Calculated properties

Compound; Case; Functional; Remark; Shortest C-Si distance from the solute [Å]; Shortest C-Ti distance from the solute [Å]; Bader charge of the C solute [e]; Voronoi volume of the C solute [Å³]
C substituting for Si at the (113) twin boundary in C54 TiSi2; most stable site, one solute atom per 0.72 nm², with a the shortest axis and c the longest; r²SCAN; -; 1.95; 2.40; -2.53; 9.9
interstitial carbon at the commensurate interface between C54-phase TiSi2(001) and titanium-terminated TiN(111); most stable site, one solute atom per 1.38 nm², matched at 7:19 surface cells, rotated by 4.2°, TiN strained by -3.1% and -3.6%, with a the shortest axis and c the longest; r²SCAN; "an idealized interface, with no sites tried inside the TiN; may not be fully relaxed; the host has moments that may be an artifact; the interface was relaxed in a higher electronic state"; 1.86; 2.11; -2.61; 9.3